Calculated properties

HSE06 (relaxed in HSE06) run on substitutional F at the O site in low-density amorphous InGaZnO4 (ρ = 5.24 g/cm³), site: O, original bonds: O–Zn 1.86 Å, O–Zn 1.89 Å, O–In 2.05 Å (remark: a learned potential made the glass; not checked against measurements; one site in one model; includes a lasting rearrangement of the glass) finished: (+/−) transition level below the conduction band = -0.57 eV